First-principles data

When the Hf–F complex (Hf_La–F_O) in A-La2O3 (charge -1, spin 1/2, on the O site with 6 La at a mean 2.73 Å, about C1 symmetry, nucleus: La with 7 O at 2.30 to 2.90 Å, 3.7 Å from the atom with the most spin) is calculated with DD-PBE0 on HSE06 geometries (remark: the cell is far too small for this state; the isotropic part lacks core polarization), the isotropic ¹³⁹La hyperfine coupling a is 15.6 MHz and the axial ¹³⁹La hyperfine coupling b (A∥ = a + 2b) is 6.91 MHz.